Relaxed structures from a DFT study of B on C's site next to Sc on Si's site in SiC (P63mc)

They can include metastable forms and reference structures, such as a clean host or a free molecule. Learned potentials proposed many of the starting structures, and made any amorphous part.

A periodic cell (BC199ScSi199), relaxed in HSE06:
400
Lattice="15.3638 0 0 -7.6819 13.3055 0 0 0 20.1123" pbc="T T T"
Si 0 0 -0.002
Si -1.535 2.662 -0.001
Si 1.535 2.662 -0.001
Si 4.608 2.661 -0.002
Si 10.756 2.661 -0.002
Si -3.072 5.322 -0.001
Si 0 5.322 -0.001
Si 3.072 5.322 -0.001
Si 6.146 5.321 -0.002
Si 9.218 5.321 -0.002
Si -1.536 7.982 -0.001
Si 1.536 7.982 -0.001
C 0 -0.001 1.883
C 3.069 0 1.879
C 6.144 -0.001 1.882
C 9.22 -0.001 1.882
C 12.295 -0.001 1.879
C -1.535 2.662 1.884
C 1.535 2.662 1.884
C 4.608 2.661 1.884
C 7.682 2.661 1.882
C 10.756 2.661 1.884
C -3.072 5.322 1.885
C 0 5.322 1.885
C 3.072 5.322 1.885
C 6.146 5.321 1.885
C 9.218 5.321 1.885
C -4.609 7.982 1.883
C -1.536 7.982 1.885
C 1.536 7.982 1.885
C 4.609 7.982 1.883
C 7.682 7.983 1.882
C -6.146 10.643 1.883
C -3.074 10.64 1.88
C 0 10.641 1.882
C 3.074 10.64 1.88
C 6.146 10.643 1.883
Si 0 1.773 2.512
Si 3.07 1.773 2.509
Si 6.146 1.776 2.508
Si 9.218 1.776 2.508
Si 12.294 1.773 2.509
Si -1.536 4.435 2.514
Si 1.536 4.435 2.514
Si 4.608 4.435 2.512
Si 7.682 4.434 2.512
Si 10.756 4.435 2.512
Si -3.073 7.096 2.513
Si 0 7.096 2.514
Si 3.073 7.096 2.513
Si 6.146 7.097 2.51
Si 9.218 7.097 2.51
Si -4.611 9.755 2.51
Si -1.537 9.756 2.51
Si 1.537 9.756 2.51
Si 4.611 9.755 2.51
Si 7.682 9.756 2.511
Si -6.147 12.417 2.51
Si -3.079 12.415 2.5
Si 0 12.416 2.502
Si 3.08 12.415 2.5
Si 6.147 12.417 2.51
C 0 1.773 4.403
C 3.068 1.771 4.398
C 6.145 1.776 4.401
C 9.219 1.776 4.401
C 12.296 1.771 4.398
C -1.536 4.435 4.406
C 1.536 4.435 4.406
C 4.608 4.435 4.403
C 7.682 4.435 4.407
C 10.756 4.435 4.403
C -3.073 7.097 4.405
C 0 7.097 4.406
C 3.073 7.097 4.405
C 6.146 7.099 4.4
C 9.218 7.099 4.4
C -4.612 9.755 4.401
C -1.537 9.758 4.403
C 1.538 9.758 4.403
C 4.612 9.755 4.401
C 7.682 9.756 4.403
C -6.148 12.416 4.402
C -3.086 12.411 4.384
C 0 12.417 4.391
C 3.086 12.411 4.384
C 6.148 12.416 4.402
Si 0 -0.001 5.024
Si -1.534 2.66 5.024
Si 1.535 2.66 5.024
Si 4.602 2.659 5.018
Si 7.682 2.665 5.028
Si 10.762 2.659 5.018
Si -3.072 5.322 5.028
Si 0 5.323 5.027
Si 3.072 5.322 5.028
Si 6.144 5.327 5.02
Si 9.22 5.327 5.02
Si -4.61 7.983 5.025
Si -1.537 7.984 5.026
Si 1.537 7.984 5.026
Si 4.61 7.983 5.025
Si 7.682 7.983 5.025
Si -3.078 10.642 5.018
Si 0 10.645 5.018
Si 3.078 10.642 5.018
Si 6.147 10.643 5.024
Si 9.217 10.643 5.024
Si -4.615 13.304 5.019
Si -1.554 13.297 4.985
Si 1.554 13.297 4.985
Si 4.615 13.304 5.019
C -1.532 2.661 6.91
C 1.532 2.661 6.91
C 4.594 2.655 6.897
C 7.682 2.67 6.948
C 10.77 2.655 6.897
C -3.072 5.324 6.914
C 0 5.325 6.913
C 3.072 5.324 6.914
C 6.144 5.334 6.897
C 9.22 5.334 6.897
C -4.609 7.986 6.91
C -1.536 7.987 6.913
C 1.537 7.987 6.913
C 4.61 7.986 6.91
C 7.682 7.984 6.911
C -3.079 10.643 6.906
C 0 10.649 6.909
C 3.08 10.643 6.906
C 6.147 10.644 6.911
C 9.217 10.644 6.911
C -7.682 13.304 6.91
C -4.616 13.304 6.908
C -1.57 13.288 6.854
C 1.57 13.288 6.854
C 4.616 13.304 6.908
Si 7.682 0.839 7.394
Si 1.531 0.888 7.54
Si 4.599 0.887 7.531
Si 10.765 0.887 7.531
Si 13.833 0.888 7.54
Si 3.064 3.549 7.544
Si 12.3 3.549 7.544
Si 0 3.55 7.542
Si 6.099 3.573 7.538
Si 9.265 3.573 7.538
Si -1.536 6.212 7.543
Si 1.536 6.212 7.543
Si 4.608 6.215 7.545
Si 7.682 6.208 7.539
Si 10.756 6.215 7.545
Si -3.075 8.872 7.538
Si 0 8.873 7.54
Si 3.075 8.872 7.538
Si 6.147 8.87 7.541
Si 9.217 8.87 7.541
Si -4.614 11.532 7.538
Si -1.546 11.53 7.518
Si 1.546 11.53 7.518
Si 4.615 11.532 7.538
Si 7.682 11.531 7.541
B 7.682 0.335 9.3
C 1.521 0.891 9.433
C 4.557 0.9 9.433
C 10.808 0.9 9.433
C 13.844 0.891 9.433
C 0 3.556 9.433
C 3.032 3.555 9.435
C 5.989 3.632 9.375
C 9.376 3.632 9.375
C 12.332 3.555 9.435
C -1.532 6.22 9.434
C 1.533 6.22 9.434
C 4.595 6.239 9.435
C 7.682 6.208 9.43
C 10.769 6.239 9.435
C -3.069 8.882 9.432
C 0 8.879 9.434
C 3.069 8.882 9.432
C 6.147 8.873 9.434
C 9.218 8.873 9.434
C -4.616 11.536 9.433
C -1.539 11.524 9.42
C 1.539 11.525 9.42
C 4.617 11.536 9.434
C 7.682 11.533 9.434
Sc 7.682 2.485 9.882
Si 0 -0.001 10.058
Si 3.038 0.003 10.061
Si 12.326 0.003 10.061
Si -1.52 2.666 10.059
Si 1.52 2.666 10.059
Si 4.569 2.688 10.056
Si 10.795 2.688 10.056
Si -3.067 5.331 10.054
Si 0 5.329 10.055
Si 3.068 5.331 10.054
Si 6.129 5.33 10.05
Si 9.235 5.331 10.05
Si -4.606 7.995 10.058
Si -1.536 7.989 10.056
Si 1.536 7.989 10.056
Si 4.607 7.995 10.058
Si 7.682 7.979 10.054
Si -3.093 10.642 10.062
Si 0 10.645 10.06
Si 3.093 10.642 10.062
Si 6.151 10.642 10.057
Si 9.213 10.642 10.057
Si -1.684 13.276 10.148
Si 1.684 13.276 10.148
C 0 -0.001 11.945
C 3.064 -0.001 11.949
C 12.301 -0.001 11.949
C -1.532 2.661 11.945
C 1.532 2.661 11.945
C 4.602 2.661 11.946
C 10.763 2.661 11.946
C -3.071 5.325 11.941
C 0 5.326 11.942
C 3.071 5.325 11.941
C 6.145 5.319 11.94
C 9.219 5.319 11.94
C -4.61 7.985 11.944
C -1.536 7.988 11.942
C 1.537 7.988 11.942
C 4.61 7.985 11.944
C 7.682 7.98 11.941
C -3.078 10.647 11.946
C 3.078 10.647 11.946
C 6.148 10.643 11.944
C 9.217 10.643 11.944
C 0 10.652 11.942
C 7.682 2.637 12.042
C -1.569 13.297 12.001
C 1.57 13.297 12.001
Si 0 1.774 12.576
Si 3.069 1.777 12.577
Si 6.145 1.785 12.6
Si 9.22 1.785 12.6
Si 12.296 1.777 12.577
Si -1.536 4.437 12.571
Si 1.536 4.437 12.571
Si 4.61 4.436 12.571
Si 7.682 4.413 12.566
Si 10.755 4.436 12.571
Si -3.073 7.097 12.57
Si 0 7.099 12.57
Si 3.074 7.097 12.57
Si 6.147 7.089 12.569
Si 9.217 7.089 12.569
Si -4.614 9.753 12.575
Si -1.538 9.76 12.573
Si 1.539 9.76 12.573
Si 4.614 9.753 12.575
Si 7.682 9.752 12.572
Si -6.151 12.417 12.577
Si -3.097 12.411 12.607
Si 0 12.422 12.583
Si 3.097 12.411 12.607
Si 6.152 12.417 12.577
C 0 1.773 14.467
C 3.069 1.772 14.469
C 6.132 1.769 14.49
C 9.232 1.769 14.49
C 12.295 1.772 14.469
C -1.536 4.436 14.463
C 1.536 4.436 14.463
C 4.609 4.434 14.465
C 7.682 4.443 14.47
C 10.756 4.434 14.465
C -3.072 7.097 14.463
C 0 7.098 14.462
C 3.072 7.097 14.463
C 6.145 7.095 14.462
C 9.219 7.095 14.462
C -4.61 9.755 14.466
C -1.537 9.76 14.464
C 1.537 9.76 14.464
C 4.611 9.755 14.466
C 7.682 9.755 14.464
C -6.148 12.416 14.467
C -3.084 12.412 14.486
C 0 12.421 14.472
C 3.085 12.412 14.486
C 6.148 12.416 14.467
Si 0 0 15.088
Si 3.066 0 15.095
Si 6.14 -0.001 15.096
Si 9.225 -0.001 15.096
Si 12.298 0 15.095
Si -1.535 2.662 15.086
Si 1.535 2.662 15.086
Si 4.604 2.661 15.094
Si 7.682 2.662 15.081
Si 10.76 2.661 15.094
Si -3.073 5.322 15.084
Si 0 5.323 15.083
Si 3.074 5.322 15.084
Si 6.148 5.321 15.085
Si 9.216 5.321 15.085
Si -1.537 7.983 15.084
Si 1.537 7.983 15.084
Si 4.611 7.98 15.084
Si 7.682 7.98 15.083
Si 10.753 7.98 15.084
Si -3.076 10.639 15.093
Si 0 10.646 15.088
Si 3.077 10.639 15.094
Si 6.147 10.642 15.086
Si 9.217 10.642 15.086
C 0 0 16.973
C 3.07 0 16.977
C 12.294 0 16.977
C -1.535 2.662 16.972
C 1.536 2.662 16.972
C 4.605 2.662 16.978
C 7.682 2.661 16.973
C 10.759 2.662 16.978
C -3.072 5.322 16.971
C 0 5.323 16.97
C 3.072 5.322 16.971
C 6.144 5.322 16.973
C 9.22 5.322 16.973
C -4.609 7.981 16.97
C -1.536 7.983 16.97
C 1.536 7.983 16.97
C 4.609 7.981 16.97
C 7.682 7.981 16.97
C -6.146 10.643 16.971
C -3.073 10.641 16.976
C 0 10.643 16.973
C 3.074 10.641 16.976
C 6.146 10.643 16.971
C -1.537 13.302 16.979
C 1.538 13.302 16.979
Si 1.535 0.888 17.601
Si 4.608 0.887 17.602
Si 7.682 0.887 17.601
Si 10.756 0.887 17.602
Si 13.829 0.888 17.601
Si 0 3.549 17.599
Si 3.071 3.549 17.602
Si 6.146 3.547 17.599
Si 9.218 3.547 17.599
Si 12.293 3.549 17.602
Si -1.536 6.209 17.598
Si 1.536 6.209 17.598
Si 4.609 6.207 17.599
Si 7.682 6.207 17.598
Si 10.755 6.207 17.599
Si -3.073 8.867 17.6
Si 0 8.869 17.598
Si 3.073 8.867 17.6
Si 6.146 8.868 17.598
Si 9.218 8.868 17.598
Si -4.61 11.53 17.6
Si -1.537 11.529 17.602
Si 1.537 11.529 17.602
Si 4.611 11.53 17.6
Si 7.682 11.531 17.599
C 1.535 0.888 19.491
C 4.608 0.887 19.492
C 7.682 0.886 19.492
C 10.756 0.887 19.492
C 13.829 0.888 19.491
C 0 3.549 19.491
C 3.071 3.549 19.493
C 6.145 3.547 19.491
C 9.219 3.547 19.491
C 12.293 3.549 19.493
C -1.536 6.209 19.49
C 1.536 6.209 19.49
C 4.609 6.208 19.491
C 7.682 6.208 19.491
C 10.755 6.208 19.491
C -3.073 8.867 19.49
C 0 8.868 19.49
C 3.073 8.867 19.49
C 6.146 8.869 19.489
C 9.219 8.869 19.489
C -4.61 11.53 19.49
C -1.536 11.529 19.492
C 1.537 11.529 19.492
C 4.61 11.53 19.49
C 7.682 11.531 19.49
Si 3.071 0 20.108
Si 6.145 0 20.109
Si 9.219 0 20.109
Si 12.293 0 20.108
Si 7.682 2.661 20.109
Si -4.609 7.981 20.11
Si 4.609 7.981 20.11
Si 7.682 7.982 20.109
Si -6.146 10.643 20.11
Si -3.073 10.641 20.108
Si 0 10.642 20.11
Si 3.074 10.641 20.108
Si 6.146 10.643 20.11

A periodic cell (BC199ScSi199, charge -1, net moment 1 μB), relaxed in HSE06:
400
Lattice="15.3638 0 0 -7.6819 13.3055 0 0 0 20.1123" pbc="T T T"
Si 0 0 -0.002
Si -1.535 2.662 -0.001
Si 1.535 2.662 -0.001
Si -3.071 5.323 -0.001
Si 0 5.323 -0.001
Si 3.072 5.323 -0.001
Si -1.536 7.983 -0.001
Si 1.536 7.983 -0.001
Si 4.608 7.983 -0.002
Si 0 10.643 -0.001
C 0 0 1.883
C 3.07 0 1.878
C 6.144 0.001 1.882
C 9.22 0.001 1.882
C 12.294 0 1.878
C -1.535 2.663 1.883
C 1.535 2.663 1.883
C 4.608 2.662 1.882
C 7.682 2.664 1.88
C 10.756 2.662 1.882
C -3.071 5.324 1.884
C 0 5.324 1.885
C 3.071 5.324 1.884
C 6.144 5.324 1.881
C 9.22 5.324 1.881
C -4.608 7.984 1.882
C -1.536 7.984 1.885
C 1.536 7.984 1.885
C 4.608 7.984 1.882
C 7.682 7.985 1.88
C -6.146 10.644 1.882
C -3.073 10.643 1.88
C 0 10.644 1.883
C 3.073 10.643 1.88
C 6.146 10.644 1.882
Si 0 1.774 2.513
Si 3.071 1.774 2.509
Si 6.146 1.777 2.51
Si 9.218 1.777 2.51
Si 12.293 1.774 2.509
Si -1.536 4.436 2.515
Si 1.536 4.436 2.515
Si 4.608 4.437 2.512
Si 7.682 4.438 2.509
Si 10.756 4.437 2.512
Si -3.072 7.098 2.515
Si 0 7.098 2.516
Si 3.072 7.098 2.515
Si 6.145 7.099 2.509
Si 9.219 7.099 2.509
Si -4.609 9.758 2.512
Si -1.536 9.759 2.515
Si 1.536 9.759 2.515
Si 4.609 9.758 2.512
Si 7.682 9.758 2.512
Si -6.146 12.418 2.512
Si -3.077 12.417 2.504
Si 0 12.418 2.509
Si 3.077 12.417 2.504
Si 6.146 12.418 2.512
C 0 1.774 4.402
C 3.068 1.772 4.396
C 6.146 1.78 4.398
C 9.218 1.78 4.398
C 12.296 1.772 4.396
C -1.536 4.436 4.405
C 1.536 4.436 4.405
C 4.607 4.438 4.4
C 7.682 4.444 4.395
C 10.757 4.438 4.4
C -3.072 7.099 4.405
C 0 7.099 4.407
C 3.072 7.099 4.405
C 6.145 7.104 4.396
C 9.219 7.104 4.396
C -4.61 9.759 4.402
C -1.536 9.761 4.406
C 1.536 9.761 4.406
C 4.61 9.759 4.402
C 7.682 9.759 4.402
C -6.148 12.418 4.401
C -3.083 12.415 4.387
C 0 12.421 4.395
C 3.083 12.415 4.387
C 6.148 12.418 4.401
Si 0 0 5.025
Si 3.07 -0.001 5.023
Si 12.294 -0.001 5.023
Si -1.535 2.661 5.026
Si 1.535 2.661 5.026
Si 4.603 2.66 5.018
Si 7.682 2.675 5.027
Si 10.761 2.66 5.018
Si -3.073 5.324 5.029
Si 0 5.324 5.029
Si 3.073 5.324 5.029
Si 6.145 5.331 5.017
Si 9.219 5.331 5.017
Si -4.61 7.987 5.026
Si -1.536 7.987 5.03
Si 1.536 7.987 5.03
Si 4.61 7.987 5.026
Si 7.682 7.986 5.024
Si -6.146 10.645 5.026
Si -3.075 10.647 5.025
Si 3.075 10.647 5.025
Si 6.146 10.645 5.026
Si 0 10.652 5.03
Si -1.55 13.303 5.001
Si 1.55 13.303 5.001
C 0 -0.001 6.91
C 3.066 -0.001 6.908
C 12.298 -0.001 6.908
C -1.532 2.661 6.909
C 1.532 2.661 6.909
C 4.592 2.657 6.892
C 7.682 2.692 6.917
C 10.772 2.657 6.892
C -3.071 5.325 6.914
C 0 5.325 6.914
C 3.072 5.325 6.914
C 6.142 5.341 6.89
C 9.222 5.341 6.89
C -4.608 7.989 6.909
C -1.536 7.989 6.914
C 1.536 7.989 6.914
C 4.608 7.989 6.909
C 7.682 7.986 6.909
C -6.147 10.645 6.911
C -3.076 10.648 6.909
C 3.076 10.648 6.909
C 6.147 10.645 6.911
C 0 10.655 6.918
C -1.563 13.3 6.863
C 1.563 13.3 6.863
Si 7.682 0.873 7.441
Si 1.533 0.887 7.541
Si 4.604 0.888 7.536
Si 10.76 0.888 7.536
Si 13.831 0.887 7.541
Si 0 3.549 7.542
Si 3.066 3.548 7.544
Si 12.298 3.548 7.544
Si 6.103 3.575 7.528
Si 9.261 3.575 7.528
Si -1.536 6.214 7.544
Si 1.536 6.214 7.544
Si 4.608 6.217 7.544
Si 7.682 6.208 7.535
Si 10.755 6.217 7.544
Si -3.074 8.876 7.542
Si 0 8.88 7.545
Si 3.075 8.876 7.542
Si 6.146 8.871 7.541
Si 9.218 8.871 7.541
Si -4.612 11.532 7.541
Si -1.543 11.544 7.543
Si 1.543 11.544 7.543
Si 4.612 11.532 7.542
Si 7.682 11.531 7.541
B 7.682 0.542 9.323
C 1.521 0.886 9.434
C 4.559 0.89 9.433
C 10.805 0.89 9.433
C 13.843 0.886 9.434
C 0 3.553 9.433
C 3.026 3.551 9.435
C 5.954 3.649 9.354
C 9.41 3.649 9.354
C 12.338 3.551 9.435
C -1.532 6.217 9.434
C 1.532 6.217 9.434
C 4.592 6.242 9.434
C 7.682 6.204 9.427
C 10.772 6.242 9.434
C -3.076 8.869 9.434
C 0 8.878 9.436
C 3.076 8.869 9.434
C 6.147 8.87 9.434
C 9.216 8.87 9.434
C -4.619 11.528 9.435
C -1.57 11.499 9.438
C 1.57 11.499 9.438
C 4.62 11.528 9.435
C 7.682 11.529 9.434
Sc 7.682 2.598 9.943
Si 4.568 2.678 10.044
Si 10.796 2.678 10.044
Si 6.119 5.331 10.043
Si 9.244 5.331 10.043
Si 3.048 -0.001 10.057
Si 12.316 -0.001 10.057
Si -1.519 2.662 10.057
Si 1.519 2.661 10.057
Si -3.067 5.327 10.051
Si 0 5.326 10.054
Si 3.068 5.327 10.051
Si -4.605 7.991 10.056
Si -1.536 7.989 10.054
Si 1.536 7.989 10.054
Si 4.605 7.991 10.056
Si 7.682 7.975 10.052
Si -3.09 10.63 10.06
Si 3.09 10.63 10.06
Si 6.15 10.64 10.056
Si 9.214 10.64 10.056
Si 0 10.656 10.054
Si -1.631 13.27 10.105
Si 1.631 13.27 10.105
Si 7.682 13.302 10.056
C -1.532 2.658 11.945
C 1.532 2.658 11.945
C 4.603 2.658 11.942
C 10.761 2.658 11.942
C -3.071 5.322 11.941
C 0 5.323 11.941
C 3.072 5.322 11.941
C 6.145 5.317 11.939
C 9.219 5.317 11.939
C -1.537 7.985 11.942
C 1.537 7.985 11.942
C 4.611 7.982 11.944
C 7.682 7.978 11.941
C 10.753 7.982 11.944
C -3.081 10.64 11.949
C 0 10.649 11.943
C 3.082 10.64 11.949
C 6.148 10.64 11.944
C 9.216 10.64 11.944
C -4.618 13.301 11.948
C 4.618 13.301 11.948
C 7.682 13.302 11.945
C -1.565 13.293 11.986
C 1.565 13.293 11.986
C 7.682 2.645 12.095
Si 0 1.771 12.574
Si 3.072 1.773 12.571
Si 6.145 1.774 12.598
Si 9.219 1.774 12.598
Si 12.292 1.773 12.571
Si -1.537 4.434 12.568
Si 1.537 4.434 12.568
Si 4.611 4.431 12.567
Si 7.682 4.417 12.581
Si 10.753 4.431 12.567
Si -3.073 7.095 12.568
Si 0 7.097 12.568
Si 3.074 7.095 12.568
Si 6.146 7.087 12.568
Si 9.218 7.087 12.568
Si -4.613 9.752 12.575
Si -1.538 9.76 12.57
Si 1.538 9.76 12.57
Si 4.613 9.752 12.575
Si 7.682 9.75 12.57
Si -6.149 12.415 12.574
Si -3.088 12.41 12.593
Si 0 12.424 12.574
Si 3.088 12.41 12.593
Si 6.149 12.415 12.574
C 0 1.771 14.466
C 3.069 1.771 14.467
C 6.128 1.765 14.493
C 9.236 1.765 14.493
C 12.295 1.771 14.467
C -1.536 4.434 14.462
C 1.536 4.434 14.462
C 4.609 4.432 14.465
C 7.682 4.448 14.481
C 10.755 4.432 14.465
C -3.072 7.095 14.462
C 0 7.096 14.461
C 3.072 7.095 14.462
C 6.145 7.095 14.463
C 9.219 7.095 14.463
C -4.611 9.754 14.467
C -1.537 9.757 14.464
C 1.537 9.757 14.464
C 4.612 9.754 14.467
C 7.682 9.753 14.464
C -6.148 12.415 14.467
C -3.083 12.41 14.481
C 0 12.419 14.471
C 3.084 12.41 14.481
C 6.148 12.415 14.467
Si -1.536 2.66 15.083
Si 1.536 2.66 15.083
Si 4.604 2.658 15.092
Si 7.682 2.659 15.074
Si 10.76 2.658 15.092
Si 0 5.321 15.081
Si 3.074 5.32 15.081
Si 6.146 5.322 15.087
Si 9.218 5.322 15.087
Si 12.29 5.32 15.081
Si -1.537 7.983 15.081
Si 1.537 7.983 15.081
Si 4.61 7.98 15.083
Si 7.682 7.979 15.082
Si 10.754 7.98 15.083
Si -3.076 10.639 15.089
Si 0 10.646 15.084
Si 3.076 10.639 15.089
Si 6.147 10.641 15.085
Si 9.217 10.641 15.085
Si -7.682 13.303 15.085
Si -4.614 13.303 15.09
Si -1.542 13.301 15.093
Si 1.543 13.301 15.093
Si 4.614 13.303 15.09
C 0 -0.001 16.972
C 3.07 -0.001 16.975
C 12.294 -0.001 16.975
C -1.535 2.661 16.971
C 1.535 2.661 16.971
C 4.605 2.662 16.978
C 7.682 2.66 16.97
C 10.759 2.662 16.978
C -3.071 5.322 16.97
C 0 5.322 16.969
C 3.072 5.322 16.97
C 6.143 5.322 16.975
C 9.221 5.322 16.975
C -4.609 7.981 16.97
C -1.536 7.982 16.969
C 1.536 7.982 16.969
C 4.609 7.981 16.97
C 7.682 7.981 16.97
C -3.073 10.64 16.975
C 0 10.642 16.972
C 3.073 10.64 16.975
C 6.146 10.642 16.971
C 9.218 10.642 16.971
C -1.538 13.301 16.979
C 1.538 13.3 16.979
Si 1.535 0.888 17.599
Si 4.609 0.887 17.6
Si 7.682 0.887 17.598
Si 10.755 0.887 17.6
Si 13.829 0.888 17.599
Si 0 3.549 17.598
Si 3.071 3.549 17.601
Si 6.146 3.546 17.598
Si 9.218 3.546 17.598
Si 12.293 3.549 17.601
Si -1.536 6.209 17.597
Si 1.536 6.209 17.597
Si 4.608 6.208 17.599
Si 7.682 6.207 17.598
Si 10.756 6.208 17.599
Si -3.073 8.867 17.599
Si 0 8.869 17.598
Si 3.073 8.867 17.599
Si 6.146 8.868 17.597
Si 9.218 8.868 17.597
Si -4.61 11.53 17.599
Si -1.536 11.529 17.602
Si 1.536 11.529 17.602
Si 4.61 11.53 17.599
Si 7.682 11.53 17.599
C 1.535 0.888 19.49
C 4.608 0.887 19.491
C 7.682 0.887 19.49
C 10.756 0.887 19.491
C 13.829 0.888 19.49
C 0 3.55 19.489
C 3.071 3.549 19.492
C 6.145 3.548 19.49
C 9.219 3.548 19.49
C 12.293 3.549 19.492
C -1.536 6.21 19.49
C 1.536 6.21 19.49
C 4.608 6.209 19.491
C 7.682 6.209 19.489
C 10.756 6.209 19.491
C -3.072 8.868 19.489
C 0 8.869 19.49
C 3.072 8.868 19.489
C 6.145 8.87 19.489
C 9.219 8.87 19.489
C -4.609 11.53 19.49
C -1.536 11.53 19.492
C 1.536 11.53 19.492
C 4.61 11.53 19.49
C 7.682 11.531 19.49
Si 3.071 0 20.108
Si 6.145 0 20.11
Si 9.219 0 20.11
Si 12.293 0 20.108
Si 4.609 2.662 20.11
Si 7.682 2.661 20.109
Si 10.755 2.662 20.11
Si 6.145 5.322 20.109
Si 9.219 5.322 20.109
Si -4.608 7.983 20.11
Si 7.682 7.983 20.109
Si -6.145 10.644 20.11
Si -3.073 10.642 20.11
Si 3.073 10.642 20.11
Si 6.146 10.644 20.11
